Computed values

1. CaYGa2 (space group Amm2, #38): r²SCAN average Ca Bader charge 1.35 e, average Y Bader charge 1.57 e, average Ga Bader charge -1.46 e